DFT results

Formula; Case; Method; Remark; Eb(H) referenced to H interstitial 5.3 Å inside a-In3GaZn2O8, bound > 0, EF = EV of a-In3GaZn2O8 [eV]; Eb(H) referenced to H interstitial 5.3 Å inside a-In3GaZn2O8, bound > 0, EF = midgap of a-In3GaZn2O8 [eV]; Binding energy (positive if bound) relative to interstitial H 5.3 Å into the amorphous In3GaZn2O8, Fermi level at the CBM of amorphous In3GaZn2O8 [eV]
Si substituting for In, with H added, near the a-Al2O3/a-In3GaZn2O8 interface; a-In3GaZn2O8 side of interface 1, d = 2.3 Å; HSE06; "one site in one model; includes a wider rearrangement of the stack; not checked against measurements"; -0.44; -0.44; -0.44